NH2/NH-terminated β-Si3N4(10-10) (4.5 NH2/nm², 4.5 NH/nm²), etch step (*N)2Si(OH)2 + H2O(g) + H2O(g) → (*N)Si(OH)3 + *NH + H2O(g) (H2O breaking the Si-N back bond, with a second H2O as the proton's relay; once the site has reacted with 1 H2O), 1.32 nm² cell by rev-vdW-DF2//r²SCAN+rVV10 (remark: not checked against measurements) => co-adsorption energy of both molecules before reaction (negative if bound) -1.36 eV, reaction energy (from the separated reactants to the separated products) -0.12 eV, reaction energy (from the separated reactants to the separated products, at the best site found) -0.40 eV, reaction energy (from the separated reactants to the adsorbed products, before desorption) -0.59 eV
(101)-oriented alpha-cristobalite SiO2 with a silanol number of 4.9 OH/nm2 (all single silanols), reaction O-H* + GeCl4 + pyridine → O-GeCl3* + pyridine·HCl (first ligand exchange), 1.63 nm² cell by rev-vdW-DF2//r²SCAN+rVV10 (remark: not checked against measurements) => co-adsorption energy of both molecules before reaction (negative if bound) -1.31 eV, reaction energy (from the separated reactants to the separated products) -0.25 eV, reaction energy (from the separated reactants to the separated products, at the best site found) -0.47 eV, reaction energy (from the separated reactants to the adsorbed products, before desorption) -1.49 eV, desorption energy of the gaseous product 1.24 eV